DFT results

Compound	Symmetry	Method	Formation energy [eV per atom]
MnFePd3Co3	P2/m	MACE-MPA-0 (machine-learned potential)	0.00